When an O atom (neighbours Ga at 1.84 Å (which has 4 O), Ga at 1.85 Å (4 O), In at 2.21 Å (6 O)) in am-InGaZnO₄ (undefected host, quenched structure no. 8) is calculated with r2SCAN ΔSCF (remark: not checked against measurements; a learned potential made the glass), the core-level O 1s binding-energy shift (relative to its element's mean in the defect-free film) is 0.45 eV.
We ran transition-state theory on r2SCAN+rVV10 on the reaction MoCl4* → MoCl3* + Cl* (further dissociation; following MoCl5 → MoCl4* + Cl*; the grafted Mo is bonded to four Mo of the surface) on adsorbate-free Mo(110) (lateral cell area of 1.12 nm²) (remark: not checked against measurements) and found that its log10 of the rate constant of crossing the barrier in s⁻¹ (100 °C) is 9.9, its log10 of the rate constant of crossing the barrier in s⁻¹ (200 °C) is 10.4, its log10 of the rate constant of crossing the barrier in s⁻¹ (300 °C) is 10.8 and its log10 of the rate constant of crossing the barrier in s⁻¹ (400 °C) is 11.1.
When the reaction [C2H3O2]* + Hf(MeCp)2Me(OMe) → Me* + [C2H3O2]Hf(MeCp)2(OMe)* (Hf(MeCp)2Me(OMe) = methoxo(methyl)bis(methylcyclopentadienyl)hafnium) at a full inhibitor layer of acetic acid (bound by AcOH + OH* → C2H3O2* + H2O; 6.7 per nm²), less one molecule per cell, on amorphous HfO2 with 6.7 OH per nm² (1.19 nm² cell, gas at 10 Pa) is calculated with transition-state theory on ωB97M-V//r2SCAN+rVV10 (remark: not checked against measurements; one patch of a glass that a learned potential made; the product can fall back, so it assumes a further step that takes 1 s; with estimated vibrations), the log10 of the net rate per site in s⁻¹, ignoring competing reactions (150 °C) is -21.3, the log10 of the net rate per site in s⁻¹, ignoring competing reactions (250 °C) is -20.5 and the log10 of the net rate per site in s⁻¹, ignoring competing reactions (350 °C) is -20.0.
When the complex formed by a N atom occupying an O lattice site and an As atom occupying a Si lattice site in quartz (SiO₂) [P3₂21] (charge -1, spin 1/2, about C1 symmetry, nucleus: Si with 4 O at 1.61 to 1.62 Å, 3.14 Å from the atom with the most spin) is calculated with PBEsol on HSE06 geometries (remark: this charge is never the stable one), the net spin on the atom (in its Voronoi cell) is 0.007 electrons.
We ran B2GP-PLYP-D3(BJ)//ωB97X-D3(BJ) on the gas-phase dissociative electron attachment e⁻ + LaCl3(AsH3) → LaCl3⁻ + AsH3 (remark: not checked against measurements) and found that its thermochemical threshold energy at 0 K is -0.72 eV.
When an O atom (bonded to 2 In and 1 Ga; 1.75 Å from the defect) at interstitial H (charge +1; as a hydroxyl; nearest metals In at 2.5 Å, Zn at 2.5 Å, Zn at 2.5 Å, Ga at 2.7 Å and Ga at 3.0 Å) in a-InGaZnO (In:Ga:Zn = 3:1:2) is calculated with LAK on r2SCAN geometries (remark: such values missed their lab check; a learned potential made the glass), the quadrupole coupling C_Q of ¹⁷O is 3.57 MHz.
When the gas-phase reaction Ru(C2H5)Cp(CO) + Si(OH)2(OSiH3)2 → RuH(OSi(OH)(OSiH3)2)(C2H5)Cp(CO) (second reactant: a molecular model of a geminal silanol; surface modeled: silica) is calculated with r2SCAN-D4//ωB97X-D3(BJ) (remark: not checked against measurements), the activation enthalpy at 298 K (from separated reactants, singlet path) is 43.6 kJ/mol.
We ran PBEsol ΔSCF on r2SCAN+rVV10 geometries on an O atom (in O2Ru; bonded to Ru) of reacted RuO4 (split into O2Ru (on Ru) and 2 × O (on Ru)) on bare Ru(0001) (coverage 0.99 per nm²) (remark: its lab check passed, but had no case like this; other products may be lower) and found that its core-level O 1s binding energy (from the Fermi level, calibrated to one measured line) is 529.49 eV.
When an H atom in an interstitial position near the boundary between monoclinic HfO₂(001) and amorphous SiO₂ (0.9 Å deep in the amorphous SiO₂ measured from interface #1, number of bonds: 1 to O for charge +1 e, 1 to Si for charge -1 e) is calculated with HSE06 hybrid DFT (remark: one site in one model), the net spin moment (charge state -1) is 0.00 μB, the length of the H atom's shortest bond, to Si (charge state -1) is 1.44 Å and the intrinsic atomic orbital (IAO) charge of the H atom (charge state -1) is -0.18 e.
We ran r2SCAN+rVV10 on polar o-ZrO₂ with 6.25% of the cations replaced by Ti (uniform cation-plane-crossing switching path through Pbcm (oxygen crosses), (001) film, ε_biax = +3%, one quasirandom Zr₃₀Ti₂O₆₄ cell) (remark: this method missed its lab check; real films switch at far lower fields) and found that its intrinsic coercive field from the path's steepest slope (forward) is 14.2 MV/cm and its intrinsic coercive field from the path's steepest slope (backward) is 14.1 MV/cm.
We ran RPBE on r2SCAN+rVV10 geometries on one Zn atom on free-standing monolayer h-BN with a four-atom hole (one N and its three neighbours) (remark: the same calculation in r2SCAN+rVV10 missed its lab check) and found that its binding energy (at its deepest site, against the free atom, positive if bound) is 2.04 eV and its energy relative to an adatom on the pristine sheet (at its deepest site) is -2.14 eV.
When an interstitial Mo atom in ZnO (dopant-favourable growth limit, μ_Mo − μ_Mo(elemental) = -0.07 eV) is calculated with r2SCAN with HSE06 band edges (remark: a lower state may be missing; not checked against measurements), the formation energy with Fermi level at valence band top (charge +2) is 0.62 eV.
We ran r2SCAN+rVV10//rev-vdW-DF2 on an adlayer of atomic H on Ir(111) (1.03 nm² cell) and found that its mean formation energy per adsorbate (1.0 per nm², against H2(g)) is -0.62 eV, its mean formation energy per adsorbate (3.9 per nm², against H2(g)) is -0.61 eV, its mean formation energy per adsorbate (5.8 per nm², against H2(g)) is -0.59 eV, its mean formation energy per adsorbate (7.8 per nm², against H2(g)) is -0.58 eV, its mean formation energy per adsorbate (9.7 per nm², against H2(g)) is -0.57 eV and its mean formation energy per adsorbate (11.6 per nm², against H2(g)) is -0.56 eV.
When a C atom (bonded to O and 3 C; one of 2 alike) of gaseous bis(1-dimethylamino-2-methyl-2-propoxo)nickel (Ni(dmamp)2) (isolated molecule) is calculated with HSE06 ΔSCF on r2SCAN+rVV10 geometries (remark: its lab check passed, but lacked some of these elements), the core-level C 1s binding energy (from the vacuum level, calibrated to one measured line) is 291.12 eV and the core-level C 1s binding-energy shift (relative to C bonded to 4 H in gaseous CH4) is 0.28 eV.
We ran r2SCAN-D4//ωB97X-D3(BJ) on dissociative electron attachment to gas-phase SbO₂Br yielding Br⁻ and SbO₂ (remark: not checked against measurements) and found that its thermochemical threshold energy at 0 K is -1.23 eV.
When Cu on Si's site in zinc-blende SiGe [F-43m] (an ordered alloy, charge -2, spin 1/2, about Cs symmetry, nucleus: Si with 4 Ge at 2.39 to 2.41 Å, 5.96 Å from the atom with the most spin) is calculated with r2SCAN on HSE06 geometries (remark: the isotropic part lacks core polarization), the isotropic ²⁹Si hyperfine coupling a is -11.6 MHz and the axial ²⁹Si hyperfine coupling b (A∥ = a + 2b) is -2.09 MHz.